Calculated properties

| crystal | symmetry | theory | result |
|---|---|---|---|
| Au3Ba6O | Cmc2_1 | HSE06 hybrid DFT | calculated energy gap 0.0 eV |
| La6MnSb2 | P-62m | r2SCAN+rVV10 | magnetization M 0.1 μB per atom |
| EuFrTe3Zn | Cmcm | r2SCAN+rVV10 | calculated energy gap 0.0 eV |
| Cs3Se6TbTm2 | C2/m | r2SCAN+rVV10 | electron effective mass mn* (density of states) 1.1 m0; Nc at 300 K 3e+19 per cm³; energy separation to the next conduction band 0.51 eV; effective mass of a hole (m*h) 0.76 m0; hole DOS mass mdh 1.5 m0; effective density of states at the valence band edge at 300 K 4.5e+19 per cm³ |